DFT results

Compound, Symmetry, Functional, Volume [Å³ per atom]
K3PaGe2Se6, "C2/m, No. 12", r2SCAN+rVV10, 27.9